Computed values

With rev-vdW-DF2, we obtain for the band of the Si-O stretch of OH bonded to Si (mixed with the bend of OH bonded to Si; motion of the slab's own bonds; 3 modes per cell) at the reacting site before the step Hf-O-H* + HfCl4 → Hf-O-HfCl3* + HCl (earlier: HfCl4 binds at O-H and loses Cl as HCl, then H2O replaces the grafted group's Cl with OH, releasing HCl (three times)) on α-cristobalite SiO2(101) with 4.9 single silanols per nm² (1.6 nm² cell) an average length of the stretching bonds of 1.633 Å.